With GLLB-SC, we obtain for YGe2SbTe5 (P3m1, no. 156) (pressure: 2 GPa) an effective mass of electrons of 0.37 m_0.